{"formula": "Heusler MnRu2Si", "sg": "Fm-3m", "xc": "PBE", "net magnetic moment μ [Bohr magnetons per atom]": 0.8}